HSE06-D3(BJ)//r2SCAN+rVV10 gives the reaction BH2* → BH* + H* (decomposition of an adsorbed fragment; the group's H moves to a surface Si atom that is three or more bonds from its site, and its B atom bonds to a surface Si atom that is two bonds from its site) at the two atoms of one dimer (Si-BH2 and Si-H) on otherwise clean silicon(001)-2×1, strained by +3.0% in-plane (2.51 nm² cell) (remark: r2SCAN+rVV10 missed its lab check on barriers; a bare dimer is flat rather than buckled in some state; a spin crossing wasn't calculated; its electronic state is in doubt; on this stretched face a flat dimer may be lower; the surface rearranged as it relaxed) a reverse barrier height E_b,rev of 2.66 eV.
ωB97M-V//r2SCAN+rVV10 with a CCSD(T) cluster correction predicts that the etch step (*CH2)(*O)2SiF + CH3F(g) → (*O)2SiF2 + *CH2(CH3) (CH3F breaking the Si-C back bond; CH2 in place of one of the site's O neighbours) on hydroxylated (101) surface of α-cristobalite SiO2 with 4.9 single silanol groups nm⁻² (1.63 nm² cell) (remark: r2SCAN+rVV10 missed its lab check on barriers; the product probably lies well above its usual form) has a transition-state energy relative to the final state, E_TS − E_FS of 4.32 eV.
r²SCAN predicts that a Si dangling bond (backed by three Si, a model of the Pb1 centre) near the interface of SiO2 on Si(001) (0.6 Å into the Si from interface 2, total charge 0, reaction: Si-H + NH3 → Si-NH2 + H2) (remark: one path at one site in one model; an end point may not be fully relaxed; more than one step, with one saddle converged; not checked against measurements) has a back-reaction barrier, E_b,rev of 1.56 eV.
HISS predicts that a C dangling bond (backed by three Si) near the interface of SiO2 on the polar faces of 4H-SiC (0.8 Å into the 4H-SiC from interface 2, the C face, (000-1), of 4H-SiC against SiO2, total charge 0, reaction: C• + H2O → C-OH + H) (remark: one path at one site in one model; the released atom ends up bonded, not free; an end point may not be fully relaxed; not checked against measurements) has a back-reaction barrier, E_b,rev of 1.06 eV.
RPBE gives a regular Si-O bond near the boundary between an amorphous SiO2 layer and its amorphous InGaZnO4 underlayer (model 2) (0.8 Å into the amorphous SiO2 from interface 2, total charge 0, reaction: Si-O + H2O → Si-OH + H-O) (remark: one path at one site in one model; an end point may not be fully relaxed; more than one step, with one saddle converged; the path dips below its end; no saddle lies above both ends; not checked against measurements) a back-reaction barrier, E_b,rev of 0.00 eV.
HSE06-D3(BJ)//r2SCAN+rVV10 gives the reaction CH3* + H* → CH4(g) (recombinative desorption) at two neighbouring atoms of a step's edge (Ge-CH3 and Ge-H) on otherwise H-covered Si(001)-2×1 with unrebonded SB steps (4.73 nm² cell) (remark: r2SCAN+rVV10 missed its lab check on barriers; a spin crossing wasn't calculated; a state with two lone dangling bonds may have a lower, spin-polarized form; its electronic state is in doubt) a reverse reaction barrier relative to the adsorbed product state of 1.41 eV.
HSE06-D3(BJ)//r2SCAN+rVV10 gives the etch step *GaCl2 + *N + HF(g) + H2O(g) → *GaCl2-F + *N-H + H2O(g) (HF splitting its H-F bond over GaCl2 and N, with H2O as the proton's relay) on GaN(0001), with three Cl for every four top Ga atoms (1.05 nm² cell) (remark: not checked against measurements; a higher saddle may lie on the way; other bonds change too; the polar slab has an unscreened field; the product isn't quite the equation's; the saddle covers only a later part of the step; the saddle covers only part of the step) an activation energy of the reverse reaction, measured from the adsorbed products of 1.29 eV.
HSE gives a Si dangling bond (backed by three O) near the interface of SiO2 on Si0.75Ge0.25(001) strained to Si (3.6 Å into the amorphous SiO2 from interface 2, total charge 0, reaction: Si-H + H2O → Si-OH + H2) (remark: one path at one site in one model; an end point may not be fully relaxed; the products have a lower arrangement; not checked against measurements) a back-reaction barrier, E_b,rev of 1.93 eV.